* Ba2NdRuO6 (space group C2/m), at 300 K: r2SCAN phonon frequency below which 50% of the heat is carried 109 cm^-1, phonon frequency below which 90% of the heat is carried 329 cm^-1